Calculated properties

PBEsol run on BaCd2Sb2 [P-3m1], (10-11) surface, 7.3 Å film finished: electron affinity (EA) = 3.18 eV
r²SCAN+rVV10 run on (110) zinc-blende SiGe surface, film thickness: 9.8 Å, termination: H finished: electron affinity (EA) = 3.37 eV
PBEsol run on zirconium titanate [C2/m] finished: cell length a = 10.85 Å, cell parameter along the b axis = 3.878 Å, length of lattice vector c = 7.756 Å, mass density = 4.429 g/cc, mean NN distance = 1.959 Å, β (conventional cell) = 111.1 deg [observed: ZrTiO4 (orthorhombic, Pbcn): density 5.15 g/cm³ (theoretical density from unit cell)]
HSE06@PBE run on BaS, (110) film, about 11 Å thick, with Pb for the outermost Ba finished: calculated E_g = 1.29 eV
PBE+D3(BJ) run on GaInSeTe [P3m1], Bi substitutional on Se (Bi_Se) (next to 3 In), 1-in-8 replacement (remark: doubtful) finished: total spin moment m_s of the cell = 0.156 μ_B, largest local magnetic moment (spin contribution) = 0.009 μ_B
BLYP run on SnHgCaSr [I-4m2] finished: highest Γ-point phonon frequency of the simulation cell = 152.7 cm^-1, energy of mixing ΔE_mix (reference states: Sr2HgSn and Ca2HgSn, both in space group Fm-3m) = 10.77 meV per atom
PBE+D3(BJ) run on VSeS [P-6m2], neutral vacant Se site (Va_Se) (site 2 of 2), 36-atom host supercell finished: N(E) within ~0.4 eV of E_F = 0.532 states/eV per atom, spin polarization ratio near the Fermi energy = -13.10 %, total spin moment m_s of the cell = 7.126 μ_B, largest local magnetic moment (spin contribution) = 0.675 μ_B
r²SCAN run on Ag2Sc, (001)-oriented slab, thickness ~14 Å, Au replacing the outermost Ag atoms finished: vacuum work function = 4.83 eV
PBEsol run on PbNaLi2 [Fm-3m] finished: mean atomic volume = 21.0 Å³/atom
PBE+D3(BJ) run on GaAlO3 [R3c], neutral vacant Al site (Va_Al), 40-atom host supercell finished: total spin moment m_s of the cell = 2.999 μ_B, largest local magnetic moment (spin contribution) = 0.367 μ_B
r²SCAN run on TiZrN2 [P4/mmm], (110) surface, 8.8 Å film finished: mean NN distance = 2.109 Å, slab thickness between the outermost nuclei = 6.777 Å, minimum nearest-neighbour distance = 1.964 Å
PBE run on In4PAsSb2 [R3m], under -0.5% of biaxial strain in the (0001) plane finished: cell length a = 4.471 Å, length of lattice vector c = 44.29 Å
PBEsol run on RbSbO3 [Pm-3m] finished: cell length a = 4.038 Å, mass density = 6.436 g/cc, mean NN distance = 2.186 Å, average distance between Rb and its 12 nearest neighbours = 2.855 Å
PBEsol run on Cd10SSe9 [P1], As substitutional on Se (As_Se) (site 8 of 9), 1-in-18 replacement (remark: doubtful: the moment doesn't fit the electron count, so bands are partly filled on this k-mesh) finished: total spin moment m_s of the cell = 0.555 μ_B, largest local magnetic moment (spin contribution) = 0.129 μ_B
PBEsol run on vanadium(IV) sulfide [P-3m1], ultrathin sheet, 3 layers thick finished: vacuum work function = 5.57 eV
PET-OMat-S (machine-learned potential) run on Sn4S5Te2Se, ultrathin sheet finished: alloy formation energy referenced to the corresponding Sn4S5Se3 and Sn4S5Te3 sheets = 7.329 meV per atom
PBE run on (110) CoRuTaTi surface [P4mm], 6.5-Å-thick slab finished: N(E) within ~0.2 eV of E_F = 0.796 states/eV per atom, spin polarization ratio near the Fermi energy = 19.21 %, largest local magnetic moment (spin contribution) = 1.092 μ_B
HSEsol run on (11-20) SnPbSSe surface [R3m], 8.4-Å-thick slab finished: electron affinity (EA) = 3.42 eV
r²SCAN run on (100) AlIn2As2Sb surface [Imm2], 6.4-Å-thick slab finished: calculated direct gap E_g,dir = 0.896 eV
MACE-MPA-0 (machine-learned potential) run on (010) AlGaAs2 surface [Cm], 10.0-Å-thick slab finished: surface energy = 0.56 J/m²
LDA+SOC run on TiSbSe2Te2 [Pm], ultrathin sheet, 1 layer thick finished: N(E) within ~0.2 eV of E_F = 0.365 states/eV per atom
PBE run on Bi3FeNi2S8 [R-3m] (remark: doubtful) finished: N(E) within ~0.4 eV of E_F = 0.681 states/eV per atom, spin polarization ratio near the Fermi energy = 17.65 %, largest local magnetic moment (spin contribution) = 3.065 μ_B, energy of mixing ΔE_mix (reference states: Bi3Fe3S8 and Bi3Ni3S8, both in space group R-3m) = -22.17 meV per atom
optB86b-vdW run on AlB2-type HfB2 [P6/mmm], V substituting for Hf, 1 in 8 finished: N(E) within ~0.4 eV of E_F = 0.172 states/eV per atom
PBEsol run on (11-20) GdLiSe2 surface [R-3m], 4.1-Å-thick slab finished: surface energy = 0.66 J/m²
LDA run on MoCrCN [P3m1] (remark: doubtful: it includes the strain energy of another functional's geometry) finished: E_form = -0.45 eV/atom
r²SCAN run on Nb4Ta2C3 [Cm], neutral vacant Nb site (Va_Nb) (site 4 of 4), 27-atom host supercell finished: N(E) within ~0.4 eV of E_F = 0.403 states/eV per atom
r²SCAN run on GaInAlPSb2 [P21], neutral vacant Ga site (Va_Ga), 24-atom host supercell finished: mean radial displacement of the defect's first coordination shell (positive outward) = -0.306 Å, largest atomic shift in the host crystal = 0.336 Å
HSE06 run on (110) rock-salt holmium monosulfide surface, 3.9-Å-thick slab finished: largest local magnetic moment (spin contribution) = 3.020 μ_B
PBE run on VSnSSe3 [Cm], sheet, 1 layer finished: N(E) within ~0.2 eV of E_F = 0.457 states/eV per atom, spin polarization ratio near the Fermi energy = 55.88 %, largest local magnetic moment (spin contribution) = 0.914 μ_B
PBEsol run on AlGaN2 [C222], Hg substitutional on Al (Hg_Al), -1.5% equibiaxial strain in (110) ∥ cubic {100}, replacing 1 in every 8 finished: cell length a = 4.377 Å, cell parameter along the b axis = 4.614 Å, length of lattice vector c = 4.356 Å, doped-site bond distance d_avg, averaged over the 4 nearest neighbours = 2.191 Å, change in average atomic volume = 2.230 %
PBE run on beta-Si3N4 [P63/m], (0001) surface, 5.9 Å film finished: surface energy = 2.54 J/m² [observed: Si3N4 (phase not stated): mean surface energy 1.8 J/m² (powder, clean, not oxidised)]
LDA run on CrPdO2 [C2/m], neutral B interstitial (B_i), 32-atom host supercell (remark: doubtful: the average over energy may be far from the value at the Fermi level itself, and can even change the other way) finished: N(E) within ~0.4 eV of E_F = 0.361 states/eV per atom